r2SCAN gives Ba on Al's site in CuAu-ordered GaAlAs2 (space group P-4m2) (an ordered alloy) a Q_Bader(Ba), q = -1 of 1.29 e. r2SCAN predicts that Ba on Al's site in YAG (Y3Al5O12) (space group Ia-3d) (on the 24d site with 4 O neighbours at a mean 1.77 Å) (remark: this charge state isn't settled) has a Q_Bader(Ba), q = +3 of 1.53 e, a Q_Bader(Ba), q = +1 of 1.48 e and a Q_Bader(Ba), q = -1 of 1.44 e.